First-principles data

PBE run on WVO4 (Cmmm), +2.4% uniaxial strain along [100], other dimensions held finished: mean nearest-neighbour (NN) spacing = 1.982 Å, shortest V nearest-neighbour distance = 1.995 Å, d_max from V to its first coordination shell = 2.025 Å
PBE run on monoclinic V₅P₄Br₄ (No. 8), (001) biaxial strain, ε = -1% finished: cell volume per atom = 18.6 Å³/atom
SevenNet-0 (machine-learned potential) run on trigonal calcium tin molybdenum oxide (CaSnMoO₆) (No. 149) finished: isotropic shear modulus μ (Hill approximation) = 34.35 GPa, E_VRH = 91.33 GPa, single-crystal elastic constant C11 = 177.8 GPa, single-crystal elastic constant C12 = 102.1 GPa, single-crystal elastic constant C13 = 57.32 GPa, single-crystal elastic constant C33 = 89.87 GPa
MACE-MPA-0+D3(BJ) (machine-learned potential) run on tetragonal sodium tantalum niobium oxide (Na₂TaNbO₆) (No. 123) finished: incompressibility = 188 GPa
HSE06@PBE run on LaYAl2O6 (R32), -3% uniaxial strain along [0001] finished: computed energy gap = 6.64 eV
PET-MAD-S 1.6 (machine-learned potential) run on hexagonal hafnium sulfide (Hf₂S) (No. 194), under 8 GPa pressure finished: lowest q = 0 optical phonon frequency ν_opt (minus sign if imaginary) = 77.08 1/cm
MACE-MPA-0 (machine-learned potential) run on tetragonal Cs₂K₃NaO₂Te (No. 115) finished: lowest q = 0 optical phonon frequency ν_opt (minus sign if imaginary) = 34.67 1/cm
PBE run on LiMgPdSn-type VMnCoAl finished: theoretical density = 6.760 g/cc, mean nearest-neighbour (NN) spacing = 2.483 Å, a = 5.733 Å, mean distance between the vanadium site and the 8 closest atoms = 2.483 Å; vs lab value: a = 5.804 Å (Y structure, powder, 300 K, XRD Rietveld refinement)